Simulation summary

| formula | space group | system | functional | remark | result |
|---|---|---|---|---|---|
| amorphous phase of In-Ga-Zn-O with 4:2:3 cation stoichiometry | - | O atom (bonded to 2 In and 2 Zn; 3.44 Å from the defect) at interstitial H (charge -1; as H on metal; nearest metals Ga at 1.6 Å, Zn at 2.0 Å, In at 2.7 Å, Zn at 3.0 Å and Zn at 3.3 Å) | HSE06 on r2SCAN geometries | such values missed their lab check; a learned potential made the glass; usually not the lowest form at this charge; the sign means little, as η is near 1 | NQCC C_Q for ¹⁷O -2.24 MHz |
| amorphous phase of In-Ga-Zn-O with 1:1:2 cation stoichiometry | - | O atom (bonded to 2 In and 1 Ga; 3.53 Å from the defect) at interstitial H (charge -1; as a hydroxyl; nearest metals In at 2.5 Å, In at 2.6 Å, In at 2.8 Å, Zn at 2.8 Å and Ga at 3.0 Å) | DFT (r2SCAN) | such values missed their lab check; a learned potential made the glass; metals trap two of the electrons, and in HSE06 such forms are almost never as stable as charge +1; includes a lasting rearrangement of the glass | NQCC C_Q for ¹⁷O 3.99 MHz; quadrupole asymmetry parameter η 0.51 |
| amorphous phase of In-Ga-Zn-O with 2:1:1 cation stoichiometry | - | O atom (neighbours Ga at 2.06 Å (which has 5 O), Zn at 2.09 Å (5 O), In at 2.11 Å (6 O), In at 2.23 Å (6 O)), defect-free, quenched sample 2, rearranged to a lower form, 1 eV broadening, energy scale calibrated to ZnO's measured peak | r2SCAN with half a core hole | such values missed their lab check; a learned potential made the glass | E_onset (O K-edge, σ = 0.25 Mb) 531.65 eV; normalized first moment of the O K-edge XAS spectrum over 528–548 eV 538.60 eV; oxygen K-edge absorption peak energy (1st of 3 peaks) 535.2 eV; absorption peak position E_peak at the O K edge (peak 2 of 3) 537.2 eV; energy position of peak 3 of 3 in the O K-edge absorption spectrum 541.5 eV |
| ferroelectric t-PbTiO3(001) (P4mm) between (001)-oriented chromium plates with no voltage across them | - | 17 cation planes thick, ending in TiO2, bcc Cr strained to fit the film, abrupt single-domain model, at the interface that the polarization points toward | r2SCAN+rVV10 | not checked against measurements | distance between the film's outermost cation plane and the first electrode plane 1.77 Å; buckling of the first electrode layer 0.00 Å; Q_Bader/A of the electrode's nearer half 2.17 e/nm²; mean Bader charge q_Bader of the film's outermost O -1.27 e; maximum vertical offset Δz of the film's O from its outermost cations (positive toward the electrode) -0.17 Å |
| zinc blende AlN with Ca on 8.33% of the cation sites and O on 8.33% of the anion sites | - | stress-free, one quasi-random Al44Ca4N44O4 cell | DFT (PBEsol) | not checked against measurements | ΔE vs. wurtzite (B4) 43.9 meV per formula unit |
| SiO2 on Si(001) under 1.5% biaxial tension | - | Si dangling bond (backed by three Si, a model of the Pb1 centre) near the interface, 1.1 Å into the Si from interface 1 | hybrid DFT (HSE06) | one site in one model; this method missed its lab check | isotropic Si-29 hyperfine coupling constant of the atom with the largest spin density, charge state 0 -297.5 MHz |
| adsorbate-free Si(001)-(2 × 1) | - | reaction GeH3SiH3(g) → GeH2SiH3* + H* (dissociative adsorption) at the two atoms of one dimer (bare Si and bare Si), 2.36 nm² cell | transition-state theory on r2SCAN+rVV10 | this method missed its lab check on barriers | log10(k/s⁻¹) from the adsorbed state at 800 °C 11.2; log10(k/s⁻¹) from the adsorbed state at 1000 °C 11.4 |
| gaseous V(SH)2⁺ | - | triplet, cation of: bis(sulfanyl)vanadium | r2SCAN-D4//ωB97X-D3(BJ) | - | E_elec(S = 2) − E_elec(S = 1) 0.83 eV |
| monoclinic hafnia | No. 14 | nearest-neighbor In_{Hf}–F_{O} pair, charge 0, on the O site with 3 Hf at 2.04 to 2.14 Å | DFT (r2SCAN) | - | net Bader charge of one hafnium atom located 4.0 Å from the centre of the defect 2.65 e; net Bader charge of one oxygen atom located 4.1 Å from the centre of the defect -1.34 e; net Bader charge of one oxygen atom located 4.6 Å from the centre of the defect -1.35 e; net Bader charge of one oxygen atom located 4.8 Å from the centre of the defect -1.35 e |
| thermal ALD of Ir on Ir(111) from Ir(CH2CHCH2)3, then (CH3)3CNH2 | - | doses: 10 Pa for 2 s then 100 Pa for 10 s, with 5 s purges | a mean-field microkinetic model on r2SCAN+rVV10//rev-vdW-DF2 (worse than guessing on published processes) | this model missed its lab check; the precursor already loosens a ligand as it lands; the model has no sink for the precursor's carbon, so any that stays limits growth; no growth of Ir, with solid C favoured; that may be false, as this functional puts deposition too far uphill | net Ir growth per cycle at 200 °C 0.014 atoms/nm²; net Ir growth per cycle at 400 °C 0.14 atoms/nm² |
| formation of the Bi(SiH3)2⁺/SiH3⁻ ion pair in electron collisions with free Bi(SiH3)3 molecules | - | - | PBE0-D3(BJ)//ωB97X-D3(BJ) | not checked against measurements | thermodynamic threshold energy at 0 K 8.48 eV |
| monoclinic (P21/c) Hf0.5Zr0.5O2 with Sn on 6.25% of the cation sites | - | clamped to the polar phase's (001) plane at 0% biaxial strain, in its own lowest orientation, one quasi-random Hf15Zr15Sn2O64 cell | r2SCAN+rVV10 | not checked against measurements | shortest edge length of the pseudo-cubic unit cell 5.036 Å; pseudocubic lattice parameter b_pc, with a_pc ≤ b_pc ≤ c_pc 5.255 Å; pseudocubic long-axis length 5.257 Å |
| polar dissociation of an isolated HfHF molecule to HfH⁺ and F⁻ by electron impact | - | - | B2GP-PLYP-D3(BJ)//ωB97X-D3(BJ) | not checked against measurements | thermodynamic threshold energy at 0 K 10.16 eV |
| wz-GaN | - | (0001) film at -3% biaxial strain, single domain | DFT (LDA) | not checked against measurements | piezoelectric stress coefficient e33 0.53 C/m²; piezoelectric stress coefficient e31 -0.75 C/m²; piezoelectric stress coefficient e15 -0.48 C/m²; clamped-film piezoelectric coefficient e31,f -0.88 C/m² |
| acac* + O* → CH3C(O)CHC(CH2)O* + OH* on the Cu(111) surface | - | acac: acetylacetonate | harmonic transition-state theory on RPBE//rev-vdW-DF2 | - | 300 °C reverse rate constant per site at unit coverages, log10(k/s⁻¹) 10.3 |
| 5-layer stack of MoS2 in AbA BcB AbA BcB CaC stacking | - | sites lettered from the bottom, anions in capitals | r2SCAN+rVV10 | - | in-plane lattice parameter a constrained to the monolayer value 3.171 Å; potential step ΔV (upper minus lower vacuum) -110.8 mV; out-of-plane 2D polarisation (positive upwards) -0.981 pC/m |
| cubic gallium(III) arsenide | - | point defect O_{i}, in its lowest form at each charge | hybrid DFT (HSE06) | - | defect relaxation volume in charge state -2 at E_F = E_VBM 7.8 Å^3; trace of the relaxation volume tensor for q = -2, E_F at the CBM -30.0 Å^3; change in formation energy per unit tensile biaxial strain in the (001) plane for charge state -2 with the Fermi level at the valence band maximum -40 meV/%; strain coefficient of the formation energy for uniaxial stress along [110], tension positive, charge state q = -2, E_F = VBM -20 meV/% |
| CF2 on the hydroxylated (111) surface of cubic bixbyite In2O3, 3.4 bridging OH nm⁻² | - | coverage 0.56 per nm², intact | RPBE-D3//r2SCAN+rVV10 | not checked against measurements; electrons probably enter the slab's conduction band, so it's sensitive to the cell and method; a lower structure may have been missed; a bond of the surface opens | adsorption energy, defined as E(adsorbate/surface) − E(surface) − E(free adsorbate) -2.18 eV |
| reaction Mo(N(CH3)2)4(g) + 2 NH3(g) → Mo(s) + 2 CH3NCH2(g) + 4 CH3NH2(g) | - | - | RPBE//rev-vdW-DF2 | this method missed its lab check, putting depositions too far uphill | ΔE_elec of reaction 0.35 eV; Gibbs reaction energy at 200 °C, all gases at 1 bar each -2.17 eV; Gibbs reaction energy at 300 °C, all gases at 1 bar each -2.67 eV; Gibbs reaction energy at 400 °C, all gases at 1 bar each -3.16 eV |
| AlClI3(ads) on Al-terminated CuAl2(001), θ phase | - | - | optB88-vdW//rev-vdW-DF2 | the same calculation in rev-vdW-DF2 missed its lab check; an adsorbate has partly split; some starts fell apart, so it may be short-lived | ΔE_f [Al(s), HCl(g), HI(g), H2(g) reference] -6.71 eV |
| delta-gallium | - | r2SCAN structure | DFT (r2SCAN) | - | specific Sharvin conductance, (0001) plane 0.727 ×10¹⁵ S/m²; specific Sharvin conductance, (10-10) plane 0.672 ×10¹⁵ S/m²; specific Sharvin conductance, (11-20) plane 0.667 ×10¹⁵ S/m²; specific Sharvin conductance, (10-11) plane 0.665 ×10¹⁵ S/m² |
| Pd at an Ti site in a-TiN | - | mean over sites | PBEsol on r2SCAN geometries | not checked against measurements; a learned potential made the glass | substitutional formation energy referenced to bulk Pd and bulk Ti 3.31 eV |
| AlH(CH3)2Br(a) → AlH(CH3)2(a) + Br(a) on the Al-terminated (110) face of Al3Ti | - | - | optB88-vdW//rev-vdW-DF2 | the same calculation in rev-vdW-DF2 missed its lab check | energy barrier for the surface reaction from the adsorbed initial state 0.22 eV |
| Ga2O3 (amorphous) | - | O atom (bonded to 3 Ga; 3.87 Å from the defect) at interstitial H (charge -1; as H on metal; nearest metals Ga at 1.6 Å, Ga at 2.8 Å, Ga at 2.9 Å, Ga at 3.0 Å and Ga at 3.2 Å) | DFT (r2SCAN) | such values missed their lab check; a learned potential made the glass; usually not the lowest form at this charge | NQCC C_Q for ¹⁷O 5.36 MHz; quadrupole asymmetry parameter η 0.16 |
| pseudomorphic Co/Re(0001) | - | - | DFT (PBEsol) | the same calculation in r2SCAN+rVV10 missed its lab check on wetting | differential formation energy per atom of monolayer 1, unstrained bulk metal reference (wetting if negative) 0.10 eV; incremental formation energy per atom of layer 2 vs. unstrained bulk metal 0.33 eV; incremental formation energy per atom of layer 3 vs. unstrained bulk metal 0.34 eV; surface energy change Δγ at 1 ML, with the film metal referenced to its bulk 0.24 J m⁻²; monolayer binding energy per adatom, relative to atoms in vacuum, for the first ML (> 0 if bound) 5.72 eV; E_buried − E_overlayer per film atom, for the first monolayer under the top substrate layer 0.46 eV |
| bare WC(0001), ending in W | - | bis(ethylcyclopentadienyl)ruthenium adsorbed on a full inhibitor layer of aniline (bound by aniline → C6H6N* + ½ H2; 3.4 per nm²), less one molecule per cell,, 0.88 nm² cell | r2SCAN+rVV10 | crowded by its periodic images | shortest distance from the molecule's H to the surface's W 2.83 Å; height of the precursor's Ru relative to the undisturbed layer's topmost non-H atom 1.8 Å; Q_Bader(adsorbate) -0.05 e |
| amorphous phase of In-Ga-Zn-O with 1:3:6 cation stoichiometry | - | O atom (bonded to 1 Ga and 3 Zn; 3.36 Å from the defect) at an O vacancy holding one H (charge -1; as H on metal; the missing O was bonded to 2 Ga and 2 Zn; nearest metals Ga at 1.3 Å, Zn at 1.8 Å, Zn at 2.0 Å, Zn at 3.1 Å and Ga at 3.6 Å) | DFT (r2SCAN) | such values missed their lab check; a learned potential made the glass; metals trap two of the electrons, and in HSE06 such forms are almost never as stable as charge +1; includes a lasting rearrangement of the glass | NQCC C_Q for ¹⁷O 2.53 MHz; quadrupole asymmetry parameter η 0.75 |
| free-standing α-Al2O3(0001) slab (corundum, R-3c) with 7 cation layers | - | indexed on a 4.8 × 4.8 × 13.0 Å cell, 2×2 cell, bare, doped with 1 Y for Al per 78 Å² cell, dopants in the second cation layer | one-shot HSE06 on r2SCAN+rVV10 orbitals and geometries | not checked against measurements; the k-mesh can miss a band edge | ionization potential (IP) at the face nearest the dopants 7.17 eV; VBM depth below the far-side vacuum level 7.36 eV; electron affinity of the surface near the dopants 1.25 eV; electron affinity of the far surface 1.45 eV; calculated E_gap (counting any surface states) 5.92 eV |
| 4H-silicon carbide | - | point defect Y_{Si}, 4H polytype, charge 0, spin 1/2, on the quasi-cubic site of Si, about Cs symmetry, nucleus: C with 3 Si at 1.85 to 1.88 Å and 1 Y at 2.23 Å, with the most spin | r2SCAN on HSE06 geometries | in a test radical the isotropic part was over 25% off the all-electron value | A_iso(¹³C) 102 MHz; anisotropic ¹³C HFC A_aniso (A∥ = A_iso + 2A_aniso) 52.6 MHz |
| single O atom inserted into amorphous Mo2C | - | in one cell, at the highest saddle of the easiest endless path, with nearby atoms Mo 1.94, Mo 1.94, Mo 2.01 Å away | DFT (r2SCAN) | a learned potential made the glass | Bader atomic charge q(O) -1.14 e; approximate partial volume of O 5.7 Å^3; maximum atomic displacement in the host (occurring for C) 0.54 Å |
| wurtzite-structure GaN with 50% of its cation sites occupied by Sc | - | (0001) film at -2% biaxial strain, one quasi-random Ga24Sc24N48 cell, single domain | DFT (PBEsol) | not checked against measurements | stiffness coefficient C11 263 GPa; stiffness coefficient C12 151 GPa; stiffness coefficient C13 131 GPa; stiffness coefficient C33 194 GPa; stiffness coefficient C44 64 GPa |
| a-GaZnO (Ga:Zn = 1:5) | - | O atom (bonded to 1 Ga and 2 Zn; 1.59 Å from the defect) at interstitial H (charge -1; as a hydroxyl; nearest metals Zn at 2.2 Å, Ga at 2.3 Å, Zn at 2.5 Å, Zn at 2.6 Å and Zn at 2.7 Å) | LAK on r2SCAN geometries | such values missed their lab check; a learned potential made the glass; metals trap two of the electrons, and in HSE06 such forms are almost never as stable as charge +1; includes a lasting rearrangement of the glass | NQCC C_Q for ¹⁷O 4.06 MHz |